1. CsCuPuCl6 (C2): r2SCAN+U+rVV10 principal component of the electric field gradient at the cesium site 2.29 ×10²¹ V/m², (Vxx − Vyy)/Vzz at the Cs site 0.99, abs(CQ) for Cs 0.190 MHz, highest-frequency Cs NQR line 0.036 MHz, principal component of the electric field gradient at the copper site 1.62 ×10²¹ V/m², (Vxx − Vyy)/Vzz at the Cu site 0.42
2. SrLa2As3 (P-3m1): r2SCAN+rVV10 real part ε1 of the complex permittivity for 633 nm light 3.2, optical dielectric constant (imaginary part, 633 nm) 5.2